Calculations on [Cd(C10H12N2O8)(H2O)]²⁻ in aqueous solution (distorted pentagonal bipyramidal, singlet, ligand bound by 2 amine N and 4 carboxyl O; ligand, in any protonation state: ethylenediaminetetraacetate) with ωB97M-V/SMD//B3LYP-D4 with no outer waters yield a HOMO energy of -8.868 eV, a LUMO energy (may be a diffuse state) of 0.885 eV, a solvation free energy (continuum model) of -758.9 kJ mol⁻¹ and a dipole moment relative to the centre of mass of 9.14 D. Calculations on aqueous [Ni(HO2)(H2O2)(O2)(H2O)3] (octahedral, quartet, ligand bound by 2 O and 1 OH, protonated at O ×2 and coordinated O; ligand, in any protonation state: peroxide) with ωB97M-V/SMD//B3LYP-D4 with no outer waters (remark: a ligand is largely a radical, so the oxidation state is only formal) yield a HOMO energy of -8.690 eV, a LUMO energy (may be a diffuse state) of 0.200 eV, a solvation free energy (continuum model) of -192.6 kJ mol⁻¹ and a molecular dipole moment of 16.47 D. With ωB97M-V/SMD//B3LYP-D4 with no outer waters, we obtain for [Bi(C3H4N2)2(H2O)6]3+ in water (distorted dodecahedral, singlet, ligand bound by 2 ring N, protonated at ring N ×2; ligand, in any protonation state: pyrazole) a HOMO energy of -10.084 eV, a LUMO energy (may be a diffuse state) of 0.282 eV, a solvation free energy (continuum model) of -1619.8 kJ mol⁻¹ and a dipole moment relative to the centre of mass of 13.60 D. With ωB97M-V/SMD//B3LYP-D4 with no outer waters, we obtain for aqueous [Ge(C6H4O2)2(OH)(H2O)]⁻ (octahedral, singlet, ligand bound by 4 phenolic O; ligand, in any protonation state: catecholate) a HOMO energy of -7.733 eV, a LUMO energy (may be a diffuse state) of 0.783 eV, a solvation free energy (continuum model) of -259.3 kJ mol⁻¹ and a dipole moment relative to the centre of mass of 5.51 D. With ωB97M-V/SMD//B3LYP-D4 with no outer waters, we obtain for [WF3(OH)3]²⁻ in aqueous solution (octahedrally coordinated, triplet spin state) a HOMO energy of -6.475 eV, a LUMO energy (may be a diffuse state) of 0.995 eV, a solvation free energy (continuum model) of -888.5 kJ mol⁻¹ and a dipole moment relative to the centre of mass of 2.86 D. Calculations on aqueous [La(C3H3O4)(H2O)8]²⁺ (tricapped trigonal prismatic, singlet, ligand bound by 1 carboxyl O, protonated at carboxyl O; ligand, in any protonation state: malonate) with ωB97M-V/SMD//B3LYP-D4 with no outer waters yield a HOMO energy of -10.461 eV, a LUMO energy (may be a diffuse state) of 0.287 eV, a solvation free energy (continuum model) of -918.6 kJ mol⁻¹ and a dipole moment relative to the centre of mass of 17.06 D. With ωB97M-V/SMD//B3LYP-D4 with no outer waters, we obtain for [Ce(C2H3O2)2(H2O)6]²⁺ dissolved in water (bicapped square antiprismatic, singlet, ligand bound by 4 carboxyl O; ligand, in any protonation state: acetate) a HOMO energy of -11.106 eV, a LUMO energy (may be a diffuse state) of -2.543 eV, a solvation free energy (continuum model) of -837.0 kJ mol⁻¹ and a dipole moment relative to the centre of mass of 4.46 D. Calculations on [Fe(C3H4N2)2(H2O)4]²⁺ dissolved in water (octahedral, quintet, ligand bound by 2 ring N, protonated at ring N ×2; ligand, in any protonation state: imidazole) with ωB97M-V/SMD//B3LYP-D4 with no outer waters yield a HOMO energy of -8.657 eV, a LUMO energy (may be a diffuse state) of 0.464 eV, a solvation free energy (continuum model) of -763.9 kJ mol⁻¹ and a dipole moment relative to the centre of mass of 7.83 D.